Computed values

Crystal	Symmetry	System	Theory	Result
tetragonal Ti4AuZn	P4/mmm	on the lattice of Ti4NiZn	r2SCAN meta-GGA	density of states within about 0.2 eV of the Fermi energy 0.561 states/eV per atom; ħω_p (directional average) 3.473 eV; in-plane Drude plasma frequency 3.711 eV; c-axis unscreened plasma energy 2.939 eV; product of resistivity and electron mean free path, averaged over directions 14.98 10⁻¹⁶ Ω m²; in-plane ρλ product 13.07 10⁻¹⁶ Ω m²
monoclinic ordered Ge0.75Si0.25C	Pm	-	DFT-LDA	density of states within about 0.2 eV of the Fermi energy 0.199 states/eV per atom
tetragonal RhPt2Sn	P4/mmm	+2.4% uniaxial strain along [110], other dimensions held	DFT (PBEsol)	density of states within about 0.2 eV of the Fermi energy 0.651 states/eV per atom; average band velocity magnitude at E_F 2.911 10⁵ m/s; strain energy 10.02 meV atom⁻¹; stress along the uniaxial loading direction (positive for tension) 7.990 GPa
hexagonal TaPdSi	P-62m	on the lattice of ZrPdSi	HSE06 hybrid DFT	density of states within about 0.2 eV of the Fermi energy 0.707 states/eV per atom
AlB2-type titanium diboride	P6/mmm	-2.25% uniaxial strain along [11-20]	WC	density of states within about 0.2 eV of the Fermi energy 0.134 states/eV per atom
hexagonal LaPtSn	P-6m2	-2.4% biaxial strain in the (11-20) plane	HSE06 hybrid DFT	density of states within about 0.2 eV of the Fermi energy 0.293 states/eV per atom; average band velocity magnitude at E_F 6.495 10⁵ m/s; half-trace of the in-plane stress tensor (compression negative) -2.558 GPa
orthorhombic La2Ni2O3N	Fmmm	-	DFT (PBEsol)	density of states within about 0.2 eV of the Fermi energy 0.536 states/eV per atom; spin polarization near the Fermi level -9.95 %; maximum local spin moment 0.176 Bohr magnetons
rhombohedral MoW2N3	R32	-	DFT (PBEsol)	density of states within about 0.2 eV of the Fermi energy 0.489 states/eV per atom; shear modulus (VRH average) 179.7 GPa; Young's modulus E in the Hill approximation 468.5 GPa; single-crystal elastic constant C11 670.9 GPa; single-crystal elastic constant C12 199.5 GPa; single-crystal elastic constant C13 273.7 GPa
HfSnS2Te2	P3m1	+3% uniaxial strain along [11-20]	HSE06+D3(BJ)	density of states within about 0.2 eV of the Fermi energy 0.096 states/eV per atom; strain energy 4.900 meV atom⁻¹; stress along the uniaxial loading direction (positive for tension) 2.346 GPa
NiCuIn	Amm2	-	OFR2	density of states within about 0.2 eV of the Fermi energy 0.432 states/eV per atom
Co2Pt2CuAl	P4mm	-	DFT (PBEsol)	density of states within about 0.2 eV of the Fermi energy 0.802 states/eV per atom; spin polarization near the Fermi level -39.51 %; shear modulus (VRH average) 89.34 GPa; Young's modulus E in the Hill approximation 234.6 GPa; single-crystal elastic constant C11 360.3 GPa; single-crystal elastic constant C12 112.9 GPa
orthorhombic TaTiN2	Pmma	on the lattice of TaMoN2	HSE06 hybrid DFT	density of states within about 0.2 eV of the Fermi energy 0.375 states/eV per atom